| compound | symmetry | case | method | remark | result |
|---|---|---|---|---|---|
| Co$_6$GaAl$_5$(010) surface | No. 65 | 12.0 Å film | r2SCAN | - | average distance from each atom to its closest neighbor 2.415 Å; slab thickness between the outermost nuclei 10.27 Å; separation of the closest pair of atoms 2.368 Å |
| Ti$_2$CoAl | No. 160 | - | r2SCAN | doubtful | ΔE$_f$ -0.06 eV per atom |